We ran r2SCAN meta-GGA on the (121) surface of CaCoO3 (space group Pnma) and found that its surface formation energy is 0.86 J/m2.
When BaPd2O4 (space group I41/a) is calculated with r2SCAN meta-GGA, the average volume per atom is 14.6 Å³ per atom.
We ran r2SCAN meta-GGA on the AgCd3(30-31) surface (space group P63/mmc) and found that its surface formation energy is 0.69 J/m2.
We ran r2SCANh on LuNb3O6 (space group P63/mcm) and found that its magnetic moment per atom is 0.00 Bohr magnetons per atom.
When Zr3Ni2CuSn3 (space group P3m1) is calculated with r2SCAN meta-GGA, the bulk modulus K is 126 GPa.
When Er7Ga2Si6 (space group Immm) is calculated with r2SCAN+rVV10, the bulk modulus K is 99 GPa.
We ran r2SCAN meta-GGA on TaBeB (space group P63/mmc) and found that its crystallographic density Dx is 11.26 g/cc, its formation energy ΔEcp relative to the most competing phases is 18 meV atom⁻¹, its cohesive energy Ec is 6.69 eV atom⁻¹ and its D(EF) is 0.08 per eV per atom.
When PtSiS (space group Pbca) is calculated with r2SCAN+rVV10, the lattice thermal conductivity along the most conductive direction at 300 K (BTE, r2SCAN) is 33.64 W m-1 K-1.